First-principles data

According to rVV10, zinc-site gallium (GaZn) (12-fold site) in Zr<sub>3</sub>Zn<sub>3</sub>N (space group Fd-3m, No. 227) (1 in 12) has a D(E) averaged from about 0.4 eV below to about 0.4 eV above E<sub>F</sub> of 0.655 states/eV per atom.
According to r2SCAN+SOC, Hf<sub>2</sub>InN (space group R-3m, No. 166) has a D(E) averaged from about 0.4 eV below to about 0.4 eV above E<sub>F</sub> of 0.358 states/eV per atom.
At the GAM level, selenium-site phosphorus (PSe) in MnFe<sub>3</sub>Se<sub>4</sub> (space group P-42m, No. 111) (1 in 16) shows a D(E) averaged from about 0.4 eV below to about 0.4 eV above E<sub>F</sub> of 0.794 states/eV per atom, a spin polarization near E<sub>F</sub> of -22.68 %, a net spin magnetisation per cell of 0.291 μB and a highest spin magnetic moment among all atomic sites of 3.022 μB.
According to HSE, titanium-site hafnium (HfTi) (5-fold site) in Ti<sub>2</sub>Ge (space group P4/nmm, No. 129) (1 in 16) has a D(E) averaged from about 0.4 eV below to about 0.4 eV above E<sub>F</sub> of 0.644 states/eV per atom.
According to r²SCAN, a neutral molybdenum monovacancy (VMo) (site 4 of 4) in Nb<sub>3</sub>Mo<sub>13</sub> (space group Pm-3m, No. 221) (32-atom cell) (remark: doubtful) has a D(E) averaged from about 0.4 eV below to about 0.4 eV above E<sub>F</sub> of 0.595 states/eV per atom.
According to GGA-PBEsol, a neutral niobium monovacancy (VNb) (site 2 of 2) in TiNb<sub>4</sub>WC<sub>4</sub> (space group P-1, No. 2) (30-atom cell) has a D(E) averaged from about 0.4 eV below to about 0.4 eV above E<sub>F</sub> of 0.405 states/eV per atom.
At the GGA-PBEsol level, a neutral interstitial nitrogen atom (N<sub>i</sub>) in Mn<sub>5</sub>Fe<sub>3</sub> (space group Cmmm, No. 65) (32-atom cell) (remark: doubtful) shows a D(E) averaged from about 0.4 eV below to about 0.4 eV above E<sub>F</sub> of 1.116 states/eV per atom, a spin polarization near E<sub>F</sub> of -13.98 %, a net spin magnetisation per cell of 0.425 μB and a highest spin magnetic moment among all atomic sites of 1.497 μB.
At the r²SCAN level, Zr<sub>2</sub>TiMnS<sub>6</sub> (space group R3, No. 146) (remark: doubtful) shows a D(E) averaged from about 0.4 eV below to about 0.4 eV above E<sub>F</sub> of 0.373 states/eV per atom, a spin polarization near E<sub>F</sub> of -41.41 % and a highest spin magnetic moment among all atomic sites of 4.080 μB.
At the TASK level, Sr<sub>3</sub>Cu<sub>2</sub>Fe<sub>2</sub>As<sub>4</sub> (space group P-3m1, No. 164) shows a D(E) averaged from about 0.4 eV below to about 0.4 eV above E<sub>F</sub> of 0.317 states/eV per atom, a spin polarization near E<sub>F</sub> of -21.68 % and a highest spin magnetic moment among all atomic sites of 3.291 μB.
At the GGA-PBEsol level, a neutral Au vacancy in BaAu2AgGa (space group I-4m2) (25-atom cell) shows a D(E) averaged from about 0.4 eV below to about 0.4 eV above E<sub>F</sub> of 0.453 states/eV per atom.
According to vdW-DF2, Fe<sub>2</sub>Co<sub>3</sub>Pt<sub>3</sub> (space group Pmmm, No. 47) has a D(E) averaged from about 0.4 eV below to about 0.4 eV above E<sub>F</sub> of 1.067 states/eV per atom, a spin polarization near E<sub>F</sub> of -33.99 % and a highest spin magnetic moment among all atomic sites of 2.810 μB.
According to GGA-PBEsol, ScTe (space group P63/mmc) has a D(E) averaged from about 0.4 eV below to about 0.4 eV above E<sub>F</sub> of 0.621 states/eV per atom.
At the HSE level, a neutral Au-on-Cu antisite in BaAuCu (space group P-6m2) (24-atom cell) (remark: doubtful) shows a D(E) averaged from about 0.4 eV below to about 0.4 eV above E<sub>F</sub> of 0.328 states/eV per atom.
According to DFT-LDA, aluminum-site gold (AuAl) in G-phase MnAl<sub>12</sub> (4.17% Au) has a D(E) averaged from about 0.4 eV below to about 0.4 eV above E<sub>F</sub> of 0.343 states/eV per atom.
At the r2SCAN+SOC level, strontium-site lanthanum (LaSr) in Sr<sub>2</sub>Pt<sub>3</sub>AgAl<sub>4</sub> (space group P-4m2, No. 115) (1 in 8) shows a D(E) averaged from about 0.4 eV below to about 0.4 eV above E<sub>F</sub> of 0.524 states/eV per atom.
According to SG4, Ag<sub>8</sub>CuSn<sub>2</sub> (space group C2/m, No. 12) has a D(E) averaged from about 0.4 eV below to about 0.4 eV above E<sub>F</sub> of 0.286 states/eV per atom.
According to r²SCAN, Si substituting for Ge (next to 4 Ir and 5 Ni) in IrNi3Ge2 (space group Pmc21) (1 in 8) has a D(E) averaged from about 0.4 eV below to about 0.4 eV above E<sub>F</sub> of 0.370 states/eV per atom.
According to GGA-PBEsol, oxygen-site bromine (Br<sub>O</sub>) (site 4 of 4) in Ba<sub>2</sub>VO<sub>4</sub> (space group P2<sub>1</sub>/c, No. 14) (1 in 16) has a D(E) averaged from about 0.4 eV below to about 0.4 eV above E<sub>F</sub> of 0.340 states/eV per atom, a spin polarization near E<sub>F</sub> of 83.76 % and a net spin magnetisation per cell of 5 μB.
At the v2-sregTM level, nickel-site platinum (PtNi) in HfNi<sub>2</sub>As<sub>2</sub> (space group P-3m1, No. 164) (1 in 12) shows a D(E) averaged from about 0.4 eV below to about 0.4 eV above E<sub>F</sub> of 0.588 states/eV per atom.
According to rev-vdW-DF2, a neutral barium-on-gold antisite (BaAu) (8-fold site) in BaAu<sub>3</sub>Si (space group C2/m, No. 12) (30-atom cell) has a D(E) averaged from about 0.4 eV below to about 0.4 eV above E<sub>F</sub> of 0.409 states/eV per atom.
At the MGGAC level, a neutral As-on-Ga antisite in GaAlAs2 (space group Cm) (40-atom cell) shows a D(E) averaged from about 0.4 eV below to about 0.4 eV above E<sub>F</sub> of 0.286 states/eV per atom.
According to HSE, a neutral lanthanum interstitial (La<sub>i</sub>) in La<sub>2</sub>ScGe<sub>2</sub> (space group P4/mbm, No. 127) (30-atom cell) has a D(E) averaged from about 0.4 eV below to about 0.4 eV above E<sub>F</sub> of 0.622 states/eV per atom.
According to vdW-DF3-opt1, tin-site lead (PbSn) in La<sub>9</sub>AlSn<sub>2</sub> (space group P4/mmm, No. 123) (1 in 4) has a D(E) averaged from about 0.4 eV below to about 0.4 eV above E<sub>F</sub> of 1.252 states/eV per atom.
At the optB88-vdW level, Fe<sub>2</sub>CoSn<sub>3</sub> (space group Cmmm, No. 65) shows a D(E) averaged from about 0.4 eV below to about 0.4 eV above E<sub>F</sub> of 0.887 states/eV per atom, a spin polarization near E<sub>F</sub> of -45.00 % and a highest spin magnetic moment among all atomic sites of 1.466 μB.